Calculated properties

Q: What does vdW-DF2 give for δ-Al₃Ni₂ in P-3m1, trigonal (shear strain of +1.5% between the [0001] and [11-20] directions)?
A: The density of states within about 0.2 eV of the Fermi level is 0.272 states/eV per atom, the energy relative to the unstrained cell is 0.767 meV/atom and the shear stress is 1.123 GPa.

Task: estimate the DFT-PBEsol result for ordered In₀.₇₅Ga₀.₂₅ in Pm-3m, cubic (lattice parameters set to Mg₃Ga values).
Answer: density of states within about 0.2 eV of the Fermi level 0.444 states/eV per atom and mean Fermi velocity 11.73 10⁵ m/s